Formula, Symmetry, Case, Functional, Result
L12 Fe3Ga, Pm-3m, "Pt substituting for Fe, 16.7% Pt", DFT (LDA), D(E) averaged from about 0.4 eV below to about 0.4 eV above EF 0.789 states/eV per atom; spin polarization near the Fermi level -46.65 %; net spin magnetic moment per cell 12.01 Bohr magnetons; largest local magnetic moment (spin contribution) 2.441 Bohr magnetons
ScIrCoB2, No. 119, "neutral Co vacancy (V(Co)), supercell of 25 atoms", OFR2, D(E) averaged from about 0.4 eV below to about 0.4 eV above EF 0.439 states/eV per atom